compound & symmetry & case & theory & result \\
\hline
LaEuTe2 & R-3m & 151Eu Mössbauer spectrum & r2SCAN+rVV10 & isomer shift against EuF3 (Eu) -11.8 mm/s; quadrupole coupling (Eu) 0.09 mm/s \\
CsEuAt3 & Cmcm & 151Eu Mössbauer spectrum & r2SCAN+rVV10 & isomer shift against EuF3 (Eu) -13.5 mm/s; quadrupole coupling (Eu) 2.19 mm/s; field gradient Vzz (Eu) 1.74 ×10²¹ V/m²; field gradient's asymmetry (Eu) 0.30 \\
EuAgP$_4$O$_{12}$ & P2$_1$/c, No. 14 & 151Eu nuclear gamma resonance (NGR) spectrum & r2SCAN meta-GGA & isomer shift against EuF3 (Eu) -0.1 mm/s \\
LiEuCo$_4$P$_4$ & P4/mmm, No. 123 & 151Eu nuclear gamma resonance (NGR) spectrum & r2SCAN meta-GGA & isomer shift against EuF3 (Eu) -8.4 mm/s; quadrupole coupling (Eu) -5.03 mm/s; field gradient Vzz (Eu) -4.00 ×10²¹ V/m²; field gradient's asymmetry (Eu) 0.00 \\
Ba$_2$EuNbO$_6$ & Fm-3m, No. 225 & 151Eu nuclear gamma resonance (NGR) spectrum & r2SCAN meta-GGA & isomer shift against EuF3 (Eu) 3.1 mm/s \\
Fr$_2$TlEuF$_6$ & Fm-3m, No. 225 & 151Eu nuclear gamma resonance (NGR) spectrum & r2SCAN meta-GGA & isomer shift against EuF3 (Eu) 2.0 mm/s \\
Eu2AsI & R-3m & 151Eu Mössbauer spectrum & r2SCAN+rVV10 & isomer shift against EuF3 (Eu) -10.7 mm/s; quadrupole coupling (Eu) 6.36 mm/s; field gradient Vzz (Eu) 5.06 ×10²¹ V/m²; field gradient's asymmetry (Eu) 0.00 \\
EuPtIn$_4$ & Cmcm, No. 63 & 151Eu nuclear gamma resonance (NGR) spectrum & r2SCAN meta-GGA & isomer shift against EuF3 (Eu) -10.4 mm/s; quadrupole coupling (Eu) 12.72 mm/s; field gradient Vzz (Eu) 10.1 ×10²¹ V/m²; field gradient's asymmetry (Eu) 0.02 \\
TlEuOs$_2$O$_8$ & C2/c, No. 15 & 151Eu nuclear gamma resonance (NGR) spectrum & r2SCAN meta-GGA & isomer shift against EuF3 (Eu) -4.2 mm/s \\
LaEuPd$_4$Si$_4$ & P4/mmm, No. 123 & 151Eu nuclear gamma resonance (NGR) spectrum & r2SCAN meta-GGA & isomer shift against EuF3 (Eu) -7.3 mm/s; quadrupole coupling (Eu) -2.28 mm/s; field gradient Vzz (Eu) -1.81 ×10²¹ V/m²; field gradient's asymmetry (Eu) 0.00 \\
EuZn$_2$As$_2$ & P-3m1, No. 164 & 151Eu nuclear gamma resonance (NGR) spectrum & r2SCAN meta-GGA & isomer shift against EuF3 (Eu) -10.9 mm/s; quadrupole coupling (Eu) -0.88 mm/s; field gradient Vzz (Eu) -0.70 ×10²¹ V/m²; field gradient's asymmetry (Eu) 0.00 \\
EuCrPoO$_6$ & P-31c, No. 163 & 151Eu nuclear gamma resonance (NGR) spectrum & r2SCAN meta-GGA & isomer shift against EuF3 (Eu) -1.3 mm/s \\
EuIrGe3 & I4mm & 151Eu Mössbauer spectrum & r2SCAN meta-GGA & isomer shift against EuF3 (Eu) -9.8 mm/s; quadrupole coupling (Eu) 3.68 mm/s; field gradient Vzz (Eu) 2.93 ×10²¹ V/m²; field gradient's asymmetry (Eu) 0.01 \\
EuHgSnS$_4$ & Ama2, No. 40 & 151Eu nuclear gamma resonance (NGR) spectrum & r2SCAN+rVV10 & isomer shift against EuF3 (Eu) -12.3 mm/s; quadrupole coupling (Eu) -8.58 mm/s; field gradient Vzz (Eu) -6.83 ×10²¹ V/m²; field gradient's asymmetry (Eu) 0.41 \\
NaEuP4O12 & P21/c & 151Eu Mössbauer spectrum & r2SCAN meta-GGA & isomer shift against EuF3 (Eu) 1.3 mm/s \\
EuAuIn & Pnma, No. 62 & 151Eu nuclear gamma resonance (NGR) spectrum & r2SCAN meta-GGA & isomer shift against EuF3 (Eu) -8.5 mm/s; quadrupole coupling (Eu) 8.05 mm/s; field gradient Vzz (Eu) 6.40 ×10²¹ V/m²; field gradient's asymmetry (Eu) 0.07 \\
EuY2Cu2Al7 & R-3m & 151Eu Mössbauer spectrum & r2SCAN meta-GGA & isomer shift against EuF3 (Eu) -7.6 mm/s; quadrupole coupling (Eu) 7.61 mm/s; field gradient Vzz (Eu) 6.06 ×10²¹ V/m²; field gradient's asymmetry (Eu) 0.02 \\
Eu$_2$SnBr$_6$ & R-3m, No. 166 & 151Eu nuclear gamma resonance (NGR) spectrum & r2SCAN+rVV10 & isomer shift against EuF3 (Eu) -13.4 mm/s; quadrupole coupling (Eu) 5.50 mm/s; field gradient Vzz (Eu) 4.37 ×10²¹ V/m²; field gradient's asymmetry (Eu) 0.00 \\
EuNb$_8$O$_{14}$ & Pbam, No. 55 & 151Eu nuclear gamma resonance (NGR) spectrum & r2SCAN meta-GGA & isomer shift against EuF3 (Eu) -13.6 mm/s; quadrupole coupling (Eu) -14.63 mm/s; field gradient Vzz (Eu) -11.6 ×10²¹ V/m²; field gradient's asymmetry (Eu) 0.26 \\
Ba2Eu3Si7 & P-62m & 151Eu Mössbauer spectrum & r2SCAN meta-GGA & isomer shift against EuF3 (Eu) -8.3 mm/s; quadrupole coupling (Eu) 4.02 mm/s; field gradient Vzz (Eu) 3.20 ×10²¹ V/m²; field gradient's asymmetry (Eu) 0.20 \\
EuFe$_2$B$_6$ & Immm, No. 71 & 151Eu nuclear gamma resonance (NGR) spectrum & r2SCAN meta-GGA & isomer shift against EuF3 (Eu) -5.3 mm/s; quadrupole coupling (Eu) 8.74 mm/s; field gradient Vzz (Eu) 6.96 ×10²¹ V/m²; field gradient's asymmetry (Eu) 0.27 \\
Cs$_4$EuMg$_3$F$_{12}$ & R-3m, No. 166 & 151Eu nuclear gamma resonance (NGR) spectrum & r2SCAN meta-GGA & isomer shift against EuF3 (Eu) -14.7 mm/s; quadrupole coupling (Eu) 3.58 mm/s; field gradient Vzz (Eu) 2.85 ×10²¹ V/m²; field gradient's asymmetry (Eu) 0.00 \\
KEuGeSe4 & P21/m & 151Eu Mössbauer spectrum & r2SCAN+rVV10 & isomer shift against EuF3 (Eu) -8.1 mm/s; quadrupole coupling (Eu) 10.53 mm/s; field gradient Vzz (Eu) 8.38 ×10²¹ V/m²; field gradient's asymmetry (Eu) 0.44 \\
SrEuI$_4$ & P2/m, No. 10 & 151Eu nuclear gamma resonance (NGR) spectrum & r2SCAN+rVV10 & isomer shift against EuF3 (Eu) -13.5 mm/s; quadrupole coupling (Eu) 2.59 mm/s; field gradient Vzz (Eu) 2.06 ×10²¹ V/m²; field gradient's asymmetry (Eu) 0.02 \\
EuYIn$_2$ & P4/mmm, No. 123 & 151Eu nuclear gamma resonance (NGR) spectrum & r2SCAN meta-GGA & isomer shift against EuF3 (Eu) -8.7 mm/s; quadrupole coupling (Eu) -4.87 mm/s; field gradient Vzz (Eu) -3.88 ×10²¹ V/m²; field gradient's asymmetry (Eu) 0.21 \\
EuInN & P4/nmm, No. 129 & 151Eu nuclear gamma resonance (NGR) spectrum & r2SCAN meta-GGA & isomer shift against EuF3 (Eu) -6.7 mm/s \\
RbEuCl3 & Pnma & 151Eu Mössbauer spectrum & r2SCAN+rVV10 & isomer shift against EuF3 (Eu) -13.7 mm/s; quadrupole coupling (Eu) 1.71 mm/s; field gradient Vzz (Eu) 1.36 ×10²¹ V/m²; field gradient's asymmetry (Eu) 0.90 \\
Sr$_2$EuUO$_6$ & P2$_1$/c, No. 14 & 151Eu nuclear gamma resonance (NGR) spectrum & r2SCAN meta-GGA & isomer shift against EuF3 (Eu) -2.7 mm/s \\
Eu(OH)Br & C2/m, No. 12 & 151Eu nuclear gamma resonance (NGR) spectrum & r2SCAN meta-GGA & isomer shift against EuF3 (Eu) -13.3 mm/s; quadrupole coupling (Eu) 16.59 mm/s; field gradient Vzz (Eu) 13.2 ×10²¹ V/m²; field gradient's asymmetry (Eu) 0.56 \\
KEu(SeO4)2 & P-1 & 151Eu Mössbauer spectrum & r2SCAN meta-GGA & isomer shift against EuF3 (Eu) 0.8 mm/s \\
EuHAsO$_4$ & P2/c, No. 13 & 151Eu nuclear gamma resonance (NGR) spectrum & r2SCAN meta-GGA & isomer shift against EuF3 (Eu) -14.0 mm/s; quadrupole coupling (Eu) 11.16 mm/s; field gradient Vzz (Eu) 8.88 ×10²¹ V/m²; field gradient's asymmetry (Eu) 0.54 \\
Eu$_2$Co$_2$GeC & Immm, No. 71 & 151Eu nuclear gamma resonance (NGR) spectrum & r2SCAN meta-GGA & isomer shift against EuF3 (Eu) -6.6 mm/s; quadrupole coupling (Eu) 17.46 mm/s; field gradient Vzz (Eu) 13.9 ×10²¹ V/m²; field gradient's asymmetry (Eu) 0.56 \\